First-principles data

Within DD-PBE0 on HSE06 geometries, Ga on Al's site next to Si on Al's site in theta-Al2O3 (C2/m) (charge 0, spin 1/2, on the Al site with 4 O at a mean 1.77 Å and the Al site with 4 O at a mean 1.77 Å, about C1 symmetry, nucleus: O with 1 Si at 1.68 Å and 2 Al at 1.90 to 1.95 Å, 1.68 Å from the atom with the most spin) (remark: this charge is never the stable one) is found to have an isotropic hyperfine interaction with the oxygen-17 nucleus of -88.8 MHz, a ¹⁷O anisotropic hfi parameter (A∥ − a)/2 of -7.30 MHz and a Voronoi spin population of the atom of 0.062 electrons.
Within HSE06, the Al–Li complex (Al(Ga)–Li(Ga)) in GaN (gallium nitride) (charge -1, spin 1/2, about C1 symmetry, nucleus: N with 4 Ga at 1.95 to 1.96 Å, 2.99 Å from the atom with the most spin, the lower in isotropic coupling's size of 2 such) is found to have a ¹⁴N principal hyperfine coupling constant (smallest in magnitude) of 1.55 MHz, a ¹⁴N A-tensor eigenvalue of intermediate magnitude of 1.58 MHz, a ¹⁴N hyperfine A-tensor eigenvalue with the largest absolute value of 8.90 MHz and a core contribution to A_iso(¹⁴N) of -2.33 MHz.
The band of the O-H stretch of weakly hydrogen-bonded OH bonded to Si (the higher in wavenumber of 2 such; one mode per cell) at the reacting site before the step Ga-O-H* + HfCl4 → Ga-O-HfCl3* + HCl (earlier: GaMe3 binds at O-H and loses Me as CH4, then H2O replaces the grafted group's Me with OH, releasing CH4 (twice)) on hydroxylated α-cristobalite SiO2(101) (single silanols, 4.9 OH/nm²) (A_cell = 1.6 nm²) was studied in PBEsol (remark: not checked against measurements; another conformer than in r2SCAN+rVV10; rough, from few k-points), where its IR intensity per cell summed over both in-plane directions equals 380 km/mol.
Within r2SCAN molecular dynamics, one impact of a neutral 25 eV Ar atom on Si3N4(0001) (β phase, NH2 coverage: 6.0 nm⁻², NH coverage: 6.0 nm⁻²) (along the surface normal, aiming point 0.1 Å from the uppermost Si atom, trajectory missing H 0.9 Å above the top by 0.52 Å and N at the top by 0.98 Å, 0 K slab, depth d > 0 below the host's highest atom, d < 0 above it) (remark: one trajectory, not a mean) is found to have an instantaneous slab kinetic energy (t = 1.2 fs) of 0.00 eV, an instantaneous slab kinetic energy (t = 7.1 fs) of 0.00 eV, an instantaneous slab kinetic energy (t = 13 fs) of 0.03 eV, an instantaneous slab kinetic energy (t = 19 fs) of 0.97 eV, an instantaneous slab kinetic energy (t = 25.7 fs) of 4.83 eV and an instantaneous slab kinetic energy (t = 34 fs) of 8.32 eV.